Sc2Ti5O13 [Cmcm], (001) surface
functional: DFT (r2SCAN)
adsorption energy of CO: -0.49 eV